Task: estimate the DFT (r2SCAN) result for Co2HfSi (space group Cmcm).
Answer: calculated energy band gap 0.3 eV

Q: What does r2SCAN+rVV10 give for C2H5N5 (space group P21/c)?
A: The calculated energy band gap is 4.2 eV.

Task: estimate the hybrid DFT (HSE06) result for RbAsCl6 (space group F-43m).
Answer: calculated energy band gap 1.9 eV

Task: estimate the hybrid DFT (HSE06) result for C2H24Co2N22O8 (space group P-1).
Answer: calculated energy band gap 3.5 eV

Q: What does hybrid DFT (HSE06) give for C12H18N2O4 (space group P21)?
A: The calculated energy band gap is 5.5 eV.

Task: estimate the hybrid DFT (HSE06) result for LaGdO3 (space group Pnma).
Answer: calculated energy band gap 6.1 eV

Q: What does hybrid DFT (HSE06) give for Rb10O3Br4 (space group I4/mmm)?
A: The calculated energy band gap is 1.7 eV.

Q: What does r2SCAN+rVV10 give for RbYMgTe3 (space group P21/m)?
A: The calculated energy band gap is 2.0 eV.